First-principles data

Within r2SCAN-L, Ga4Se3S [C2/m] is found to have a hole eff. mass (directional harmonic avg.) of 0.374 m_0.

a wolframite-type MgMoO4(0 0 1) slab (4.9 Å thick) was studied in TM, where its electron affinity equals 3.71 eV.

Within HSE06, an Au1 In2 Pd8(0 0 1) slab [C2/m] (18.1 Å thick) is found to have a work function of 4.45 eV.

Within HSE06, Ag5 Se4 Sr1 [Immm] is found to have a near-Fermi-level density of states (DOS, window half-width ≈ 0.2 eV) of 0.389 states/eV per atom.

A neutral interstitial O atom in Ge3 Sb2 Se3 Te3 [P1] (33-atom cell, μi = μi(pure element)) was studied in PBEsol (remark: doubtful: it includes the strain energy of another functional's geometry), where its E_form equals -0.97 eV.

A Ga-on-Sn substitution in Cd1 Cu2 S2 Se2 Sn1 [C2] (1-in-4 replacement) was studied in PBEsol (remark: doubtful), where its calculated largest eigenvalue gap in the neighborhood of the Fermi level equals 0.218 eV.

Within mBEEF, a neutral Pd monovacancy in Ba2 Pd1 Se1 [R-3m] (28-atom cell, μi = μi(pure element)) (remark: doubtful: it includes the strain energy of another functional's geometry) is found to have an E_form of 0.78 eV.

A neutral O self-interstitial in Ir1 Mg1 O4 [P21/c] (24-atom cell, μi = μi(pure element)) was studied in LDA (remark: doubtful: it includes the strain energy of another functional's geometry), where its E_form equals 0.95 eV.